Simulation summary

* PtRuTi₂ (#123): r2SCAN meta-GGA electric field gradient V_zz at Pt -11.1 ×10²¹ V/m², EFG asymmetry parameter η at the Pt site 0.00
* Cs2ZrF6 (P-3m1), Cr on Zr's site, in the growth that favours it most: r2SCAN with HSE06 band edges defect formation energy E^f for a mid-gap Fermi level 0.08 eV
* UCdBa₂O₆ (#225): r2SCAN with spin–orbit coupling (remark: The undoped crystal's own electrons and holes change the coefficient by 10 μV/K or more up to 10¹⁹ per cm³ at 900 K, and the second set's often at heavier doping and lower temperature too. Those values, of which some even have their sign reversed, hang on the gap, and on giving electrons and holes the same relaxation time. r2SCAN usually makes a gap too narrow. HSE06 gives these bands a gap of 3.32 eV; The electrons are so heavy that they may hop rather than move in bands, which the calculation assumes) thermoelectric power of the undoped crystal at 900 K with density-of-states scattering 992 μV/K
* AlW₂V₂ (#12): r2SCAN meta-GGA convex hull distance ΔE_hull 90 meV atom⁻¹
* Ir₃AlBa₂O₁₂ (#166): r2SCAN meta-GGA electric field gradient V_zz at Ir -24.8 ×10²¹ V/m², EFG asymmetry parameter η at the Ir site 0.26, Ir NQCC (absolute value) 489 MHz, highest ν_NQR(Ir) 247 MHz
* C₁₂H₁₆ClN (#4): r2SCAN+rVV10 ⟨q_Bader⟩(C) 0.01 e, ⟨q_Bader⟩(H) 0.10 e
* YMn3Ni2 (Amm2): r2SCAN meta-GGA Y 4d orbital occupancy per atom 2.3, centre of gravity of the occupied Y 4d states with respect to the Fermi energy -2.26 eV, Mn 3d orbital occupancy per atom 5.6, centre of gravity of the occupied Mn 3d states with respect to the Fermi energy -3.19 eV, Ni 3d orbital occupancy per atom 8.9, centre of gravity of the occupied Ni 3d states with respect to the Fermi energy -2.03 eV
* Bi₂S₆O₂₁ (#2), holes: r2SCAN with spin–orbit coupling (remark: The holes are so heavy that they may hop rather than move in bands, which the calculation assumes) max. power factor/τ (T = 300 K) 0.87 ×10¹⁰ W/(m K² s)